{"formula": "Zr3Ti2Al3(0001) surface", "sg": "P63/mcm, hexagonal", "xc": "r²SCAN", "E_surf [J/m^2]": 1.84}